DFT results

1. TiTaNbC3 (space group I4mm), neutral C vacancy (next to 1 Nb, 1 Ta and 4 Ti), 30-atom cell, from the pure elements: DFT (PBE) (remark: doubtful: it includes the strain energy of another functional's geometry) E_form 0.53 eV
2. willemite-II Si3N4 (space group I-43d), neutral Si vacancy, 28-atom cell, Si-rich: DFT-LDA (remark: doubtful: it includes the strain energy of another functional's geometry) E_form 11.27 eV
3. ordered In0.5Al0.5N (space group P3m1, #156), neutral Al-on-In antisite defect, 36-atom supercell, elemental reference states: DFT (PBEsol) E_form -3.24 eV
4. pyrite-type PtSb2 (space group Pa-3), neutral N interstitial, 24-atom cell, Sb-rich: r2SCAN meta-GGA E_form 3.73 eV
5. ordered ZnS0.5Se0.5 (space group P3m1, #156), neutral Zn vacancy (site 4 of 6), 48-atom supercell, elemental reference states: DFT-LDA (remark: doubtful: it includes the strain energy of another functional's geometry) E_form 3.72 eV
6. TaSnSe4 (space group P2/m, #10), neutral Sn self-interstitial, 24-atom supercell, elemental reference states: r2SCAN+rVV10 (remark: doubtful: it includes the strain energy of another functional's geometry) E_form 0.90 eV
7. Sc2BiFeO6 (space group R3, #146), neutral Bi-on-Sc antisite defect (site 1 of 2), 40-atom supercell, elemental reference states: DFT (PBE) E_form 6.53 eV
8. ordered Mg0.5Zn0.5SnO3 (space group R3, #146), neutral O vacancy (site 1 of 2), 40-atom supercell, elemental reference states: r2SCAN meta-GGA E_form 4.28 eV
9. ordered Ga0.5In0.5N (space group P3m1, #156), neutral N vacancy (next to 1 Ga and 3 In), 36-atom supercell, elemental reference states: r2SCAN meta-GGA E_form 1.89 eV
10. ordered Ga0.5AlIn0.5O3 (space group R3, #146), neutral Ga-on-Al antisite defect (site 2 of 2), 40-atom supercell, elemental reference states: r2SCAN meta-GGA E_form 3.06 eV
11. ordered In0.5Ga0.5Se0.5Te0.5 (space group R3m, #160), neutral Te vacancy, +1% biaxial strain in the (0001) plane of the ordered structure, 28-atom supercell, referenced to the pure elements: MACE-MPA-0+D3(BJ) (machine-learned potential) E_form 1.35 eV
12. HfSSe (space group Cm, #8), neutral Se vacancy (site 3 of 3), 27-atom supercell, elemental reference states: rVV10 (remark: doubtful: it includes the strain energy of another functional's geometry) E_form 3.30 eV
13. Ru4Pb4O13 (space group I-4m2), neutral O vacancy (site 1 of 3), 42-atom cell, from the pure elements: SevenNet-l3i5 (machine-learned potential) E_form 2.99 eV
14. ordered MgS0.5Se0.375Te0.125 (space group P3m1, #156), neutral S self-interstitial, 48-atom supercell, elemental reference states: PET-MAD-S 1.6 (machine-learned potential) E_form 0.98 eV
15. CdS (space group R3m), neutral S vacancy, under -0.75% of biaxial strain in the (111) plane, 32-atom cell, Cd-rich: r2SCAN meta-GGA E_form 1.22 eV
16. ordered AlTe0.5Se0.5 (space group R3m, #160), neutral Te vacancy, 28-atom supercell, elemental reference states: PBE+D3 (remark: doubtful: it includes the strain energy of another functional's geometry) E_form 1.72 eV